With DFT-PBE, we obtain for Na4TaO4Cl (C2/m) a calculated E_g (direct) of 2.73 eV.
With DFT-HSE06, we obtain for monoclinic Na2TiO3 (No. 15) a calculated E_g (direct) of 5.57 eV, a density ρ of 2.95 g/cm3 and a ΔE vs. competing phases of -32 meV/atom. Experiment gives Na2TiO3 (phase not stated) a density of 3.19 g/cm³.
With DFT-HSE06, we obtain for tetragonal MoSiO5 (No. 129) a calculated E_g (direct) of 3.57 eV.
Calculations on monoclinic Li7N2F (No. 8) with DFT-HSE06 yield a calculated E_g (direct) of 2.87 eV and a density ρ of 1.79 g/cm3.
Calculations on rhombohedral Rb2Pd3Te4 (No. 166) with DFT-HSE06 yield a calculated E_g (direct) of 1.26 eV.
Calculations on trigonal PaO2I (No. 164) with DFT-HSE06 yield a calculated E_g (direct) of 1.92 eV.
Calculations on orthorhombic SrCr2S4 (No. 74) with DFT-r2SCAN yield a calculated E_g (direct) of 1.35 eV.
Calculations on K2NiO2 (Cmmm) (no spin) with r2SCAN+rVV10 yield a calculated E_g (direct) of 1.65 eV.
Calculations on rhombohedral Li6TeO6 (No. 148) with DFT-HSE06 yield a calculated E_g (direct) of 5.24 eV.
With DFT-HSE06, we obtain for orthorhombic Cs2GaAlH4 (No. 38) a calculated E_g (direct) of 1.51 eV.
With HSEsol, we obtain for matlockite-type SrIF a calculated E_g (direct) of 5.46 eV, a calculated electronic band gap E_g with SOC included of 5.09 eV, a density ρ of 4.90 g/cm3 and a ΔE vs. competing phases of -40 meV/atom.
With DFT-HSE06, we obtain for tetragonal In2TiBr6 (No. 128) a calculated E_g (direct) of 1.78 eV.
With DFT-HSE06, we obtain for cubic Cs2KInBr6 (No. 225) a calculated E_g (direct) of 3.77 eV.
Calculations on orthorhombic K2PtAs2 (No. 63) with DFT-HSE06 yield a calculated E_g (direct) of 0.86 eV.
Calculations on tetragonal BaCoN (No. 123) with DFT-HSE06 yield a calculated E_g (direct) of 0.52 eV.
Calculations on Ra2SrMoO6 (R-3) with DFT-HSE06 yield a calculated E_g (direct) of 3.53 eV.
Calculations on tetragonal CsCoO2 (No. 122) with r2SCAN+U yield a calculated E_g (direct) of 1.66 eV.
Calculations on monoclinic Th2TaVN6 (No. 14) with DFT-HSE06 yield a calculated E_g (direct) of 0.51 eV.
Calculations on cubic RbPaS3 (No. 221) with DFT-HSE06 yield a calculated E_g (direct) of 2.13 eV and a density ρ of 4.78 g/cm3.
Calculations on rhombohedral K4BaS3 (No. 166) with DFT-HSE06 yield a calculated E_g (direct) of 3.54 eV.
Calculations on hexagonal BaO (No. 187) with DFT-HSE06 yield a calculated E_g (direct) of 3.55 eV. Experiment gives BaO (NaCl type, Fm-3m) a smallest direct gap of 3.98 eV (single crystal, 2 K, direct gap at X point).
With DFT-HSE06, we obtain for CdAsP (P4122) a calculated E_g (direct) of 1.16 eV.
With HSEsol, we obtain for tetragonal LiIn3P2Te2 (No. 115) a calculated E_g (direct) of 1.52 eV, a density ρ of 4.93 g/cm3 and a ΔE vs. competing phases of 19 meV/atom.
Calculations on LiCrTcO4 (Pmma) with r2SCAN+U yield a calculated E_g (direct) of 1.72 eV.
With DFT-HSE06, we obtain for RbFePdF6 (F-43m) a calculated E_g (direct) of 4.15 eV and a density ρ of 4.28 g/cm3.
Calculations on cubic Na3SbS4 (No. 217) with DFT-HSE06 yield a calculated E_g (direct) of 3.14 eV.
With DFT-HSE06, we obtain for KBiPtHfO6 (R3) a calculated E_g (direct) of 3.56 eV.
With DFT-HSE06, we obtain for T′-Nd2CuO4 (I4/mmm) (remark: 4f levels left out) a calculated E_g (direct) of 2.78 eV.
With DFT-HSE06, we obtain for KPN2 (I-42d) a calculated E_g (direct) of 5.27 eV.
Calculations on trigonal Na3V3O8 (No. 164) with r2SCAN+U yield a calculated E_g (direct) of 1.32 eV.
Calculations on LaCrO4 (I41/amd) with DFT-r2SCAN yield a calculated E_g (direct) of 0.24 eV.
Calculations on orthorhombic NaCu2NbS4 (No. 40) with DFT-HSE06 yield a calculated E_g (direct) of 2.71 eV.